DFT results

When Ti4C2O in C2/m, no. 12 is calculated with r2SCAN meta-GGA, the closest atom–atom distance is 2.072 Å.
When La3Pt2Si4 in C2/m, no. 12 is calculated with r2SCAN meta-GGA, the closest atom–atom distance is 2.394 Å.
We ran r2SCAN meta-GGA on Y6SbTe3S2 in C2/m, no. 12 and found that its closest atom–atom distance is 2.782 Å.
We ran HSE06 hybrid DFT on LuNbO4 in C2/m, no. 12 and found that its closest atom–atom distance is 1.796 Å.